Crystal; System; Functional; Smallest Al-Si spacing around the Al solute [Å]; Smallest Al-W spacing around the Al solute [Å]; Bader charge of the aluminum solute [e]; Al solute Voronoi volume [Å^3]
Al substitution for Si at the (103)[010] symmetric tilt GB in C11b-type WSi2; most stable site, solute coverage of 1 atom per 1.00 nm²; r2SCAN; 2.59; 2.67; 2.05; 13.9